Simulation summary

I/Al(110) with 2.2 I atoms nm⁻² adsorbed on the originally clean surface, surface area of 0.90 nm² per cell
functional: r2SCAN+rVV10
remark: from a provisional projection
mean ICOHP per I–Al bond, added I with 2 Al neighbours: -3.10 eV
ICOBI bond index of the I–Al bonds, averaged over added I with Al coordination number 2: 0.53